Formula  Symmetry  Method  Result
triclinic C7H4O2ClF  P-1  r2SCAN+rVV10  gap slope with pressure -131 meV/GPa; calculated gap slope with log volume 1.85 eV; calculated least direct gap slope with log volume 1.88 eV; hydrostatic bulk modulus 14.1 GPa
rhombohedral Rb3K5Br8  R-3m  HSE  calculated least direct gap 5.60 eV; calculated band gap with spin-orbit coupling 5.43 eV; calculated least direct gap with spin-orbit coupling 5.43 eV